Calculated properties

## GaBP$_2$ [P3m1, trigonal], (11$\bar{2}$0) facet, thickness t = 5.2 Å
GGA-PBEsol results
remark: doubtful: the gap is so narrow that the bands may be crossed or inverted
theoretical E$_g$ (direct): 0.352 eV